Formula	System	Theory	Remark	Arrhenius E_a for molecular desorption at 250 °C [eV]	log10(k_des/s⁻¹) for molecular desorption at 150 °C	log10(k_des/s⁻¹) for molecular desorption at 250 °C	log10(k_des/s⁻¹) for molecular desorption at 350 °C
clean amorphous HfO₂	tetrakis(dimethylamido)hafnium adsorbed on a full inhibitor layer of butanethiol (bound by BuSH → C4H9S* + H*; 0.8 per nm²), in-plane cell area 1.19 nm²	transition-state theory on HSE06-D3(BJ)//r2SCAN+rVV10	not checked against measurements; one patch of a glass that a learned potential made; with estimated vibrations	3.26	-16.3	-8.8	-3.8